tribarium dinitride [R$\bar{3}$c, #167] by r²SCAN+rVV10 => formation energy -0.57 eV/atom; vs experiment: Ba3N2 (phase not stated): formation enthalpy -86.9 kcal/mol (298 K)
Ag2Te2O7 [Imma] by DFT-r2SCAN => formation energy -0.80 eV/atom